First-principles data

With r2SCAN, we obtain for Mo$_{15}$Ti (Cmmm) a σ$_{abs}$/V for a small spherical nanoparticle in water at λ = 400–700 nm of 9.4 μm²/μm³ and a σ$_{abs}$/V for a small spherical nanoparticle in water at λ = 700–1350 nm of 4.0 μm²/μm³.
Calculations on CaPt$_{5}$Si$_{3}$ (Cmcm) with r2SCAN yield a σ$_{abs}$/V for a small spherical nanoparticle in water at λ = 400–700 nm of 18 μm²/μm³ and a σ$_{abs}$/V for a small spherical nanoparticle in water at λ = 700–1350 nm of 6.1 μm²/μm³.